{"formula": "orthorhombic Cu1 Ni3 V4", "sg": "Fmm2", "xc": "r2SCAN meta-GGA", "remark": "doubtful: the cells may be in different spin or electronic states, so their differences needn't come from the stated change", "mixing energy relative to VNi and VCu in the Pmma structure [meV atom⁻¹]": 24.54}